First-principles data

native oxide of tungsten, modeled as amorphous WO3 with 4.1 OH per nm², reaction RuCp2 → C10H9Ru* + H* (by C-H scission; RuCp2 = bis(cyclopentadienyl)ruthenium), 1.46 nm² cell by optB88-vdW//r2SCAN+rVV10 (remark: not checked against measurements; one patch of a glass that a learned potential made) => adsorbed-product state energy with respect to the isolated reactants 0.15 eV
gaseous Mo(O)MeCl⁻, doublet, anion of: chloro(methyl)oxomolybdenum by PBE0-D3(BJ)//ωB97X-D3(BJ) => quartet–doublet electronic energy gap (E_Q − E_D) 0.09 eV
monoclinic HfO2, Al_Hf-Sn_Hf associate, charge -1 by r2SCAN meta-GGA => Bader effective charge of an individual Hf atom at a distance of 3.0 Å from the defect center 2.64 e, partial charge q from Bader analysis of one O atom 3.1 Å away from the defect center, the lower in signed value of 2 types there -1.42 e, O QTAIM charge (single atom, 3.1 Å from the defect centre, higher-valued of 2 site types there) -1.30 e, Bader effective charge of an individual O atom at a distance of 3.2 Å from the defect center -1.30 e, Bader effective charge of an individual O atom at a distance of 3.4 Å from the defect center -1.42 e, Bader effective charge of an individual O atom at a distance of 3.9 Å from the defect center -1.40 e
low-cristobalite SiO2(101) with 4.9 single silanol groups per square nanometre, reaction O-Hf(NEtMe)3* + H2O + H2O → O-Hf(NEtMe)2(OH)* + HNEtMe + H2O (co-reactant's ligand exchange; following O-H* + Hf(NEtMe)4 → O-Hf(NEtMe)3* + HNEtMe; the grafted Hf is bonded to one O and one OH of the surface), 1.63 nm² cell by HSE06-D3(BJ)//r2SCAN+rVV10 (remark: r2SCAN+rVV10 missed its lab check on barriers) => ΔE‡ (from the adsorbed state) 0.48 eV, E_TS relative to separated reactants -0.77 eV, ΔE‡_rev (adsorbed products) 0.65 eV, overall reaction barrier, maximum energy rise from any state to a subsequent state, including product desorption 1.07 eV
gas-phase ion-pair formation e⁻ + ScCl3(NCMe) → ScCl3⁻ + MeCN⁺ + e⁻, NCMe: acetonitrile by PBE0-D3(BJ)//ωB97X-D3(BJ) (remark: not checked against measurements) => 0 K thermochemical threshold energy 11.30 eV
bare TiN(100), N atom (in C6H18N3Sn; bonded to 2 C and Sn, and to Ti of the surface; one of 2 alike) of reacted Sn(NMe2)4 (split into C6H18N3Sn (on Ti) and C2H6N (on Ti)), coverage 0.86 per nm² by r2SCAN ΔSCF on r2SCAN+rVV10 geometries (remark: its lab check passed, but had no case like this; other products may be lower; the hole is probably overscreened in this small cell) => N 1s core-level binding energy relative to E_F (calibrated against one experimental peak) 398.85 eV, N 1s relative binding energy (substrate line set to zero) 1.64 eV, core-hole screening contribution to the N 1s BE shift relative to the substrate signal 1.17 eV
the gas-phase dissociation TaO(OH) → TaO + OH by B2GP-PLYP-D3(BJ)//ωB97X-D3(BJ) (remark: not checked against measurements) => BDE at 0 K 4.95 eV
CH3 adsorbed on Ir(111), 1.03 nm² cell by r2SCAN+rVV10//rev-vdW-DF2 => ΔE_ads per adsorbate (mean, 10.7 nm^-2, negative = exothermic) -1.69 eV